First-principles data

[BEEF-vdW] NbRhCoZn [I-4m2], at 20 GPa: mean density of states in a window of roughly ±0.2 eV centred on E_F = 0.425 states/eV per atom, Fermi-surface average of v_F = 4.723 10⁵ m/s
[OFR2] CrB-type niobium monoboride, biaxial ε_∥ = +3%, (010) plane: mean density of states in a window of roughly ±0.2 eV centred on E_F = 0.229 states/eV per atom, Fermi-surface average of v_F = 5.472 10⁵ m/s, E_strain = 36.97 meV/atom, ⟨σ_∥⟩ (tension positive) = 16.80 GPa
[r2SCAN+SOC] TiNb2Mo3 [Amm2]: mean density of states in a window of roughly ±0.2 eV centred on E_F = 0.961 states/eV per atom
[PBEsol] β-molybdenum digermanide [No. 139]: mean density of states in a window of roughly ±0.2 eV centred on E_F = 0.233 states/eV per atom, Fermi-surface average of v_F = 3.995 10⁵ m/s
[AM05] tetragonal NbRu₃ intermetallic [No. 139], keeping the NbAl₃ lattice: mean density of states in a window of roughly ±0.2 eV centred on E_F = 1.285 states/eV per atom, Fermi-surface average of v_F = 3.728 10⁵ m/s
[r2SCAN] Sr5Mg [P-62m] (remark: doubtful: the average over energy may be far from the value at the Fermi level itself, and can even change the other way): mean density of states in a window of roughly ±0.2 eV centred on E_F = 0.982 states/eV per atom
[r2SCAN] Mg2Ga [P4/nmm], on the lattice of Mg2Si: mean density of states in a window of roughly ±0.2 eV centred on E_F = 0.342 states/eV per atom, ħω_p (directional average) = 6.249 eV, bare in-plane plasma frequency ω_p,ab = 6.880 eV, intraband plasma frequency ω_p (E ∥ c) = 4.739 eV, ρ_0λ averaged over transport directions = 12.30 10⁻¹⁶ Ω m², bulk resistivity × MFP, basal plane = 10.58 10⁻¹⁶ Ω m²
[PBEsol] Nb2W2C3 [Imm2]: mean density of states in a window of roughly ±0.2 eV centred on E_F = 0.436 states/eV per atom, Hill-averaged shear modulus G_H = 187.4 GPa, Hill Young's modulus E_H = 468.5 GPa, Poisson's ratio (Voigt–Reuss–Hill average) = 0.250, longitudinal wave velocity of the polycrystalline aggregate = 6.863 km/s, transverse elastic wave velocity in the polycrystal = 3.962 km/s
[r2SCAN+rVV10] monoclinic In4 O5 Te1 [No. 12]: mean density of states in a window of roughly ±0.2 eV centred on E_F = 0.085 states/eV per atom
[LDA] tetragonal ordered Ta₀.₅Nb₀.₅Mo₃ [No. 123], biaxial ε_∥ = +2%, (100) plane: mean density of states in a window of roughly ±0.2 eV centred on E_F = 0.513 states/eV per atom
[HSE06] HfTaAlC [P-6m2], on the lattice of TiTaAlC: mean density of states in a window of roughly ±0.2 eV centred on E_F = 0.224 states/eV per atom
[PBEsol] hexagonal SrMgAl₄ intermetallic [No. 191]: mean density of states in a window of roughly ±0.2 eV centred on E_F = 0.515 states/eV per atom, ħω_p (directional average) = 6.385 eV, bare in-plane plasma frequency ω_p,ab = 7.088 eV, intraband plasma frequency ω_p (E ∥ c) = 4.673 eV, ρ_0λ averaged over transport directions = 10.54 10⁻¹⁶ Ω m², bulk resistivity × MFP, basal plane = 8.883 10⁻¹⁶ Ω m²
[SCAN] Ga2AlN2As [P3m1], on the lattice of Ga2AlN2P: mean density of states in a window of roughly ±0.2 eV centred on E_F = 0.134 states/eV per atom
[LDA] MgScPtAu [F-43m], on the lattice of MgScPtCu: mean density of states in a window of roughly ±0.2 eV centred on E_F = 0.424 states/eV per atom, Fermi-surface average of v_F = 8.897 10⁵ m/s
[SCAN+rVV10] TiTaCr4 [F-43m], +2% biaxial strain in the (110) plane: mean density of states in a window of roughly ±0.2 eV centred on E_F = 0.590 states/eV per atom, E_strain = 11.23 meV/atom, ⟨σ_∥⟩ (tension positive) = 6.546 GPa
[OFR2] hexagonal molybdenum phosphide, biaxial ε_∥ = +0.5%, (0001) plane: mean density of states in a window of roughly ±0.2 eV centred on E_F = 0.410 states/eV per atom, Fermi-surface average of v_F = 5.919 10⁵ m/s, E_strain = 0.766 meV/atom, ⟨σ_∥⟩ (tension positive) = 1.927 GPa